monoclinic Pd$_4$AuBi$_2$ in C2/m; DFT (r2SCAN); ρλ figure of merit along the worst transport axis 22.8 ×10⁻¹⁶ Ω m²
trigonal Cs$_3$Ag$_2$PbBr$_9$ in P$\bar{3}$m1; r2SCAN+rVV10; ρλ figure of merit along the worst transport axis 63.9 ×10⁻¹⁶ Ω m²